Computed values

Within r2SCAN+rVV10, double perovskite Ba₂CaO₆Te is found to have a G of 75 GPa and a Young's modulus E of 187 GPa.
K2Si2O5·3H2O (R32) was studied in r2SCAN+rVV10, where its E_f equals -1.87 eV per atom.
InSbV₆(210) (#200) was studied in r²SCAN, where its work function Φ equals 4.21 eV.
The (01-12) surface of CoAuO2 (R-3m) (no spin) was studied in r²SCAN, where its VBM depth below vacuum equals 4.87 eV.
Within r²SCAN, Gd₂Mg₂O₅ (#164) is found to have a volume per atom of 13.1 Å3/atom.
Within r²SCAN, the (110) surface of CoPd5SiB (Pmc21) is found to have a surface energy of 1.57 J/m².
Within r²SCAN, CaSnNbN3 (Cc) is found to have a volume per atom of 16.9 Å3/atom.
VCr3B8 (R-3m) was studied in r²SCAN, where its density ρ equals 5.14 g/cm³, its E_compound − E_competing phases equals 37 meV per atom, its cohesion energy equals 5.81 eV per atom and its electronic density of states at the Fermi level N(E_F) equals 0.31 per eV per atom.